| Formula | System | Functional | Remark | Result |
|---|---|---|---|---|
| beta-gallium sesquioxide | substitutional germanium on the gallium site, charge +1, on the Ga site with 4 O at 1.84 to 1.87 Å, atom: Ga with 4 O at 1.83 to 1.88 Å, 3.1 Å from the defect | r2SCAN ΔSCF | such values missed their lab check, which had only other elements | core-level Ga 2p binding-energy shift (relative to the same site in the perfect crystal) 0.51 eV; core-level Ga 2p binding-energy shift (relative to the mean over Ga's sites in the perfect crystal) 0.56 eV; initial-state part of the Ga 2p shift (relative to the same site in the perfect crystal) 0.51 eV; final-state (screening) part of the Ga 2p shift (relative to the same site in the perfect crystal) 0.00 eV |
| amorphous Ga-Zn oxide (Ga:Zn = 5:1) | Ga atom (neighbours O at 1.86, 1.87 and 1.88 Å; H at 1.55 Å; nearest metal Ga at 2.81 Å; 1.55 Å from the defect) at an O vacancy holding one H (charge +1; as H on metal; the missing O was bonded to 3 Ga; nearest metals Ga at 2.0 Å, Ga at 2.4 Å, Ga at 2.5 Å, Ga at 3.1 Å and Zn at 3.5 Å) | LAK ΔSCF on r2SCAN geometries | not checked against measurements; a learned potential made the glass; without the cell's charged background, about 0.2 eV higher per unit of positive charge | core-level Ga 2p binding-energy shift (relative to its element's mean in the defect-free film) -0.13 eV |
| amorphous InGaZnO4 | Ga atom (neighbours O at 1.85, 1.85 and 1.87 Å; H at 1.61 Å; nearest metal Zn at 2.93 Å; 1.61 Å from the defect) at an O vacancy holding one H (charge -1; as H on metal; the missing O was bonded to 1 Ga and 2 Zn; nearest metals Ga at 1.7 Å, Zn at 1.9 Å, Zn at 2.1 Å, Ga at 3.2 Å and Ga at 3.6 Å) | r2SCAN ΔSCF | not checked against measurements; a learned potential made the glass; it may ionize in a larger cell; metals trap two of the electrons, and in HSE06 such forms are almost never as stable as charge +1; without the cell's charged background, about 0.2 eV higher per unit of positive charge | core-level Ga 2p binding-energy shift (relative to its element's mean in the defect-free film) 0.01 eV |
| a-In–Ga–Zn–O with cation ratio In:Ga:Zn = 2:1:1 | Ga atom (with a share of the trapped electrons; neighbours O at 1.83, 1.87 and 1.91 Å; nearest metal Ga at 2.64 Å; 1.58 Å from the defect) at an O vacancy (charge 0; the missing O was bonded to 1 In and 2 Ga; nearest metals Ga at 1.6 Å, Ga at 1.6 Å, In at 2.1 Å, Zn at 3.2 Å and In at 3.2 Å) | r2SCAN ΔSCF | not checked against measurements; a learned potential made the glass | core-level Ga 2p binding-energy shift (relative to its element's mean in the defect-free film) -0.18 eV |